According to MACE-MPA-0 (machine-learned potential), tetragonal WVMoCr [P4mm] has an ω_max(Γ) of the simulation cell of 319.1 cm⁻¹ and a mixing energy relative to WMo₂Cr and WV₂Cr in the P4mm structure of -45.51 meV per atom. According to PBEsol, YTlSe2 [R-3m] has an ω_max(Γ) of the simulation cell of 197.3 cm⁻¹. At the PBEsol level, tetragonal LuSF [P4/nmm] shows an ω_max(Γ) of the simulation cell of 385.2 cm⁻¹. According to rVV10, trigonal Ti₃SO₅ [P31m] has an ω_max(Γ) of the simulation cell of 599.1 cm⁻¹. At the PET-OMat-S (machine-learned potential) level, tetragonal NaLiPbGeS₄ [I4̄] shows an ω_max(Γ) of the simulation cell of 381.3 cm⁻¹. At the r²SCAN+D3(BJ) level, In2Al2Te5S [Cm] shows an ω_max(Γ) of the simulation cell of 395.0 cm⁻¹. At the PBEsol level, monoclinic CsRbAs₂H₂ [Cm] (remark: doubtful: it relaxed to a cell whose proportions differ from the given one's by over 8%) shows an ω_max(Γ) of the simulation cell of 1939 cm⁻¹ and a mixing energy relative to CsAsH and RbAsH in the C2/m structure of 4.276 meV per atom. At the rVV10 level, triclinic BaPbBr₄ [P1̄] shows an ω_max(Γ) of the simulation cell of 139.2 cm⁻¹. According to PET-OMat-S (machine-learned potential), monoclinic molybdenum monocarbide (MoC) [P2₁/m] has an ω_max(Γ) of the simulation cell of 591.4 cm⁻¹. According to PET-OMAD-S (machine-learned potential), CsRbSn2Br6 [R32] has an ω_max(Γ) of the simulation cell of 152.1 cm⁻¹. According to WC, orthorhombic ordered Cs₀.₇₅K₀.₂₅I [Cmmm] has an ω_max(Γ) of the simulation cell of 87.45 cm⁻¹. According to PET-OMAD-S (machine-learned potential), tetragonal AgAuAl₂Se₄ [I4̄] has an ω_max(Γ) of the simulation cell of 342.2 cm⁻¹. At the PBEsol level, luzonite-type InGa3P4 [P-43m] shows an ω_max(Γ) of the simulation cell of 356.8 cm⁻¹ and a mixing energy relative to InP and GaP in the F4̄3m structure of 20.84 meV per atom. At the HSE06 level, triclinic CuAgCdGeS₂Te₂ [P1] shows an ω_max(Γ) of the simulation cell of 354.9 cm⁻¹ and a mixing energy relative to Cu₂CdGeS₂Te₂ and Ag₂CdGeS₂Te₂ in the C2 structure of 1.877 meV per atom. At the SevenNet-l3i5 (machine-learned potential) level, RuAl2 [P4/mmm] shows an ω_max(Γ) of the simulation cell of 397.2 cm⁻¹. According to PBEsol, tetragonal aluminum selenide (Al₂Se₃) [I4₁md] has an ω_max(Γ) of the simulation cell of 454.0 cm⁻¹. According to MACE-MPA-0 (machine-learned potential), NbMnCoGa [F-43m] has an ω_max(Γ) of the simulation cell of 258.4 cm⁻¹. At the r2SCAN level, CdCN2 [R-3m] shows an ω_max(Γ) of the simulation cell of 2074 cm⁻¹. At the PBEsol level, orthorhombic CsRbMgCdP₂ [Pmm2] shows an ω_max(Γ) of the simulation cell of 294.0 cm⁻¹ and a mixing energy relative to CsRbMg₂P₂ and CsRbCd₂P₂ in the P4mm structure of -11.29 meV per atom. According to r2SCAN, monoclinic CsKWO₂F₄ [Cm] has an ω_max(Γ) of the simulation cell of 881.3 cm⁻¹ and a mixing energy relative to Cs₂WO₂F₄ and K₂WO₂F₄ in the C2/m structure of 14.51 meV per atom. According to PET-OMat-S (machine-learned potential), orthorhombic CaPdRuSi₂ [F222] has an ω_max(Γ) of the simulation cell of 395.7 cm⁻¹. At the PBEsol level, cubic Pb₆SiO₈ [F4̄3m] shows an ω_max(Γ) of the simulation cell of 813.3 cm⁻¹, a Poisson's ratio from the Hill-averaged bulk and shear moduli of 0.252, a polycrystalline longitudinal elastic wave velocity vl of 2.859 km s⁻¹, an isotropic aggregate VS of 1.646 km s⁻¹ and a Debye temperature from elastic constants of 201.3 K. According to r2SCAN, monoclinic Y₆C₃Se₂S [C2/m] has an ω_max(Γ) of the simulation cell of 461.9 cm⁻¹ and a mixing energy relative to Y₂CS and Y₂CSe in the R3̄m structure of 4.845 meV per atom. According to HSE06, CsRb3As4H4 [P1] has an ω_max(Γ) of the simulation cell of 2040 cm⁻¹ and a mixing energy relative to CsAsH and RbAsH in the C2/m structure of 3.261 meV per atom. At the PBEsol level, tetragonal SrCaGaSbO₆ [I4̄] shows an ω_max(Γ) of the simulation cell of 752.0 cm⁻¹. According to r²SCAN+D3(BJ), orthorhombic tellurium dioxide (TeO₂) [Pmc2₁] has an ω_max(Γ) of the simulation cell of 798.4 cm⁻¹. According to PBEsol, monoclinic BaSr₂Cu₆Al₃ [C2/m] has an ω_max(Γ) of the simulation cell of 326.5 cm⁻¹ and a mixing energy relative to BaCu₂Al and SrCu₂Al in the R3̄m structure of 2.296 meV per atom. At the PET-MAD-S 1.6 (machine-learned potential) level, tetragonal Y₃InZn₂ [P4/mmm] shows an ω_max(Γ) of the simulation cell of 172.0 cm⁻¹. According to r²SCAN+D3(BJ), monoclinic ordered WS₁.₅Te₀.₅ [Pm] has an ω_max(Γ) of the simulation cell of 417.9 cm⁻¹. According to r2SCAN, monoclinic Cd₂HgS₂Se [Cm] has an ω_max(Γ) of the simulation cell of 281.6 cm⁻¹. According to vdW-DF3-opt1, wurtzite boron phosphide [P6₃mc] has an ω_max(Γ) of the simulation cell of 801.8 cm⁻¹. At the r2SCAN level, Na2SrSe2 [P-3m1] shows an ω_max(Γ) of the simulation cell of 223.1 cm⁻¹.